Calculated properties

With HSE06 hybrid DFT, we obtain for MgHf2Zr intermetallic (P4mm) (remark: doubtful: it includes the strain energy of another functional's geometry) a formation energy from the elements of 0.04 eV/atom.

With r2SCAN meta-GGA, we obtain for MnRh2 (C2/m) (remark: not the ground state) an average distance from the Rh site to its 12 nearest neighbors of 2.695 Å.

With optB88-vdW, we obtain for Ba2Pb2SbSe2Br (I4/mmm) (remark: doubtful: the gap is so narrow that the bands may be inverted) an electron effective mass m* of 0.18 m_e.

With r²SCAN+SOC, we obtain for V3Al intermetallic (P4/mmm) a calculated bandgap of 0.00 eV. When V3Al (A15, Pm-3n) is measured, the band gap is 0 eV (a metal, no gap).

Calculations on rock-salt InN (+1% uniaxial strain along [111], other dimensions held) with HISS yield a calculated minimum direct energy gap of 2.870 eV, a strain energy of 1.573 meV per atom and a stress along the uniaxial loading direction (positive for tension) of 4.095 GPa. Experiment gives unstrained InN (P63mc) a band gap of 0.7 eV (300 K, direct).

Calculations on MgRh5 (P-62m) with r2SCAN meta-GGA yield a c-axis resistivity scaling figure of merit (ρ_0λ) of 12.73 10⁻¹⁶ Ω m².

With DFT-LDA, we obtain for the cadmium zinc selenide Cd3ZnSe4 (R3m) a cell volume per atom of 26.0 Å³/atom.

Calculations on Ni3In (Pm-3m) (+2.4% uniaxial strain along [001], other dimensions held) with MACE-MPA-0 (machine-learned potential) (remark: without LO-TO splitting) yield a highest phonon wavenumber at q = 0 (without LO–TO splitting) of 219 cm-1.